Computed values

[LDA] Si-face 3C-SiC(111) with mixed Cl/F/H termination (1/3 ML each) under +3% strain: grafting reaction energy = -0.680 eV per site, E_vac − E_VBM = 6.86 eV
[DFT (PBEsol)] ⅓ H + ⅓ I + ⅓ SiH3 on Si(111) at −2.5% strain: grafting reaction energy = -0.298 eV per site